The (100) surface of NaSr3Sb2H (Immm) (9.4 Å film) was studied in DFT-HSE06, where its ionisation energy equals 2.7 eV.
Within DFT-HSE06, the (010) Sr2UCu2S5 surface (No. 12) (3.9 Å film) is found to have a net magnetization of 0.2 μB per atom.
Cr substituting for Si in orthorhombic Ba2SiO4 (Pnma) (1 in 4) was studied in DFT-HSE06, where its computed max. energy gap near E_F equals 3.710 eV, its computed occupied-unoccupied gap equals 3.710 eV, its total magnetization of the cell equals 2 μB and its maximum atom-resolved spin moment equals 1.589 μB.
The neutral Li interstitial in haydeeite (MgH6Cu3O6Cl2) (36-atom cell) was studied in N12, where its computed max. energy gap near E_F equals 2.180 eV and its computed occupied-unoccupied gap equals 0.000 eV.
the (010) Ta2W2C3Si surface (No. 12) (4.6 Å film) was studied in TM, where its computed energy gap equals 0.0 eV.
the (11-20) Ga4AlPSb4 surface (No. 160) (4.2 Å film) was studied in DFT-r2SCAN, where its γ_surf equals 0.4 J/m^2.
Ca2Pd6Sn (No. 147) was studied in DFT-HSE06, where its density of states N(E) averaged over approximately E_F ± 0.4 eV equals 0.260 states/eV per atom.
Within DFT-PBEsol, the (100) ordered Ga0.6Al0.4As surface (No. 119) (6.0 Å film) is found to have a conduction band minimum below the vacuum level of 5.0 eV.
Within DFT (LDA), NaCdAs (F-43m) is found to have a bulk elastic modulus of 52 GPa.
the (11-20) BaTa2O6 surface (No. 162) (8.0 Å film) was studied in BLYP (remark: doubtful: it includes the strain energy of another functional's geometry), where its γ_surf equals 0.7 J/m^2.
Within rev-vdW-DF2, a 2D form of TaSnPtS6 is found to have a density of states N(E) averaged over approximately E_F ± 0.4 eV of 0.305 states/eV per atom.
The (110) surface of VMo4Ir5 (P4/mmm) (7.7 Å film) was studied in DFT-PBEsol, where its γ_surf equals 3.5 J/m^2.
Within DFT-r2SCAN, the (110) Cu2HfSe3 surface (No. 12) (7.5 Å film) is found to have an ionisation energy of 5.4 eV.
Substitutional Ti on the Zr site in ScZrPd6 (No. 123) (1 in 4) was studied in DFT (LDA) (remark: doubtful), where its density of states N(E) averaged over approximately E_F ± 0.4 eV equals 0.409 states/eV per atom.
Within DFT-PBEsol, the (110) Sr2MgAg surface (No. 123) (5.5 Å film) (remark: doubtful) is found to have a density of states N(E) averaged over approximately E_F ± 0.2 eV of 1.064 states/eV per atom.
Within DFT-r2SCAN, a neutral Ir-on-Ga antisite (10-fold site) in ScIr2Ga4 (No. 166) (49-atom cell) is found to have an average outward movement of the atoms coordinating the defect site of -0.025 Å and a largest displacement of a host atom of 0.124 Å.
A neutral vacancy on the Ba sublattice (site 2 of 2) in Ba2In2O5 (No. 15) (36-atom cell, from the pure elements) was studied in PBEsol+D3 (remark: doubtful: it includes the strain energy of another functional's geometry), where its energy of formation equals 9.2 eV.
A 2D form of KOsOBr4 was studied in DFT-r2SCAN, where its unit-cell parameter a equals 3.682 Å, its unit-cell parameter b equals 7.802 Å and its z_max − z_min of the atomic positions equals 3.580 Å.
Within r²SCAN+SOC, a neutral Hg-on-Se antisite (next to 3 Hg and 1 Zn) in CdHg6ZnSe8 (No. 111) (32-atom cell, from the pure elements) (remark: doubtful: it includes the strain energy of another functional's geometry) is found to have an energy of formation of 1.8 eV.
Substitutional Sb on the S site (next to 2 Sn and 1 Zr) in a sheet of ZrSnS2Te2 (1 in 12) was studied in DFT-HSE06 (remark: doubtful: this method may have relaxed the cell to another structure than the given one), where its substitutional energy equals 1.4 eV.
Within DFT-HSE06, substitutional Si on the Al site in FeSi-type PtAl (1 in 16) is found to have a density of states N(E) averaged over approximately E_F ± 0.4 eV of 0.080 states/eV per atom.
Within DFT-PBEsol, La2ZnN2 (No. 139) is found to have a density of states N(E) averaged over approximately E_F ± 0.4 eV of 0.354 states/eV per atom.
Within DFT-r2SCAN, substitutional Hf on the Ca site in CaPtAl2 (No. 160) (1 in 8) is found to have a unit-cell parameter a of 4.300 Å, a cell parameter along the c axis of 15.61 Å, an average distance from the dopant site to its 11 nearest neighbors of 3.082 Å and a relative change in volume per atom of -2.880 %.
Mg substituting for Ag in Cs3Ag3P2 (R-3m) (1 in 12) was studied in DFT-r2SCAN, where its unit-cell parameter a equals 6.395 Å, its cell parameter along the c axis equals 21.83 Å, its average distance from the dopant site to its 2 nearest neighbors equals 2.452 Å and its relative change in volume per atom equals 0.114 %.